DFT results

Q: What does optB88-vdW give for the (111) surface of Rb2WBr6 in Fm-3m (6.0 Å film)?
A: The work function φ is 4.4 eV.

Task: estimate the HISS result for the (101̄0) Sc₃Zn₄Si₂ surface in P6̄2m (5.6 Å thin film) (remark: doubtful).
Answer: work function φ 3.5 eV

Q: What does HSE06 hybrid DFT give for a film, in (110) orientation, of CaNbRh₂ (thickness ≈ 9 Å, indices referred to the ordered cell, Sr substituted for the outermost Ca)?
A: The work function φ is 3.2 eV.

Task: estimate the DFT (PBEsol) result for the (11-20) surface of RuNi2Cu2 in R-3m (5.1 Å film).
Answer: work function φ 4.5 eV

Q: What does optPBE-vdW give for the (110) CaScSe₂ surface in P4/mmm (11.2 Å thin film)?
A: The work function φ is 2.8 eV.

Q: What does vdW-DF3-opt1 give for the (101̄0) ZrRh₃Ge₂ surface in P6₃/mmc (3.7 Å thin film)?
A: The work function φ is 4.7 eV.

Task: estimate the r2SCAN meta-GGA result for the (110) Ir₈Pd surface in I4/mmm (11.5 Å thin film).
Answer: work function φ 5.6 eV

Task: estimate the rVV10 result for a freestanding sheet of TiV₂Se₆ in C2/m (1 monolayer).
Answer: work function φ 5.3 eV

Q: What does rev-vdW-DF2 give for the (0001) Au₂Ga₂Sn surface in P6₃/mmc (12.8 Å thin film)?
A: The work function φ is 4.4 eV.

Q: What does r2SCAN meta-GGA give for the (110) Hf₃Mn₂Pd surface in P4/mmm (9.0 Å thin film) (remark: doubtful: the cells may differ in a second way, such as a distortion that only some of them made, so their differences needn't come from the stated change)?
A: The work function φ is 4.1 eV.

Q: What does DFT-LDA give for the (010) InBiS₂ surface in C2/m (9.3 Å thin film) (remark: doubtful)?
A: The work function φ is 4.8 eV.

Task: estimate the optPBE-vdW result for the (001) surface of YNi2Zn4 in P42/mnm (6.0 Å film).
Answer: work function φ 4.1 eV

Q: What does r2SCAN meta-GGA give for the (010) Zr₂TiN surface in Immm (4.1 Å thin film)?
A: The work function φ is 3.2 eV.

Task: estimate the BEEF-vdW result for the (111) La₂NiGa₆ surface in Fm3̄m (5.1 Å thin film).
Answer: work function φ 3.2 eV

Q: What does r2SCAN meta-GGA give for the (101) FeNi₅ surface in P4/mmm (11.9 Å thin film)?
A: The work function φ is 4.5 eV.

Q: What does r²SCAN+SOC give for the (010) ScHf₅C₆ surface in C2/m (14.7 Å thin film)?
A: The work function φ is 3.8 eV.

Task: estimate the HSE06 hybrid DFT result for the (100) MgPt₂Ni surface in I4/mmm (7.8 Å thin film).
Answer: work function φ 4.2 eV

Task: estimate the r²SCAN+SOC result for the (010) surface of Au3GaSn in P21/m (4.2 Å film).
Answer: work function φ 4.5 eV

Task: estimate the r2SCAN meta-GGA result for the (0001) TaIr₃ surface in R3̄m (17.8 Å thin film).
Answer: work function φ 5.4 eV

Task: estimate the r2SCAN meta-GGA result for the (110) PtAg₃Zn₄ surface in P4/mmm (6.1 Å thin film).
Answer: work function φ 4.5 eV

Task: estimate the HSE06 hybrid DFT result for the (100) surface of CaNbBi2O8 in Cmmm (10.4 Å film).
Answer: work function φ 7.0 eV

Task: estimate the DFT (PBEsol) result for the (100) paramontroseite vanadium dioxide surface in Pnma (13.9 Å thin film).
Answer: work function φ 5.7 eV
Measurements on VO2 (P21/c) find a work function of 4.81 eV.

Task: estimate the HSE06 hybrid DFT result for the (100) NbMoGe₄ surface in C2/m (12.5 Å thin film).
Answer: work function φ 4.2 eV

Q: What does HSE06 hybrid DFT give for the (101̄1) Nb₄Rh surface in R3̄m (11.4 Å thin film)?
A: The work function φ is 3.6 eV.

Q: What does rev-vdW-DF2 give for a neutral In-site vacancy (VIn) (next to 1 In and 3 S) in a sheet of In₂TeS (periodic cell with 36 atoms) (remark: doubtful)?
A: The work function φ is 5.8 eV.

Q: What does HSE06 hybrid DFT give for a Nb atom occupying a Hf lattice site (NbHf) in a sheet of HfZrS₂Te₂ (1/6 substitution)?
A: The work function φ is 5.1 eV.

Task: estimate the r2SCAN meta-GGA result for the (101) surface of Hf4FeSi in P4/mcc (6.1 Å film).
Answer: work function φ 3.8 eV

Q: What does vdW-DF3-opt1 give for the (10-10) surface of Au2Cu in P-62m (19.5 Å film)?
A: The work function φ is 5.2 eV.

Q: What does r2SCAN meta-GGA give for the (010) Au₂Zn₃ surface in Fdd2 (13.2 Å thin film)?
A: The work function φ is 4.6 eV.

Q: What does HSE06 hybrid DFT give for the (10-10) surface of LaPdPb in P-62m (13.4 Å film)?
A: The work function φ is 2.9 eV.

Task: estimate the DFT (PBEsol) result for the (100) CaRh₂GaSi surface in P4/nmm (4.1 Å thin film).
Answer: work function φ 4.0 eV

Task: estimate the DFT (PBEsol) result for the (100) GdCo₂B₂C surface in I4/mmm (7.0 Å thin film).
Answer: work function φ 4.2 eV